Computed values

compound  symmetry  case  functional  result
(110) tetragonal Ir3Nb2Mg surface  P4/mmm, tetragonal  6.2 Å film  HSE06 hybrid DFT  workfunction 4.42 eV
Zr2Zn3Ga3  Pmmm  neutral Zn vacancy (site 1 of 3), 32-atom cell, from the pure elements  GGA-PBEsol  energy of formation 1.71 eV
tetragonal Ag2Ca3  P4/mbm, tetragonal  -  GGA-PBEsol  N(E) within ~0.2 eV of EF 0.754 states/eV per atom
VNbO4  C2/m  -  r2SCAN meta-GGA  maximum spin magnetic moment on a single atom 1.542 μ_B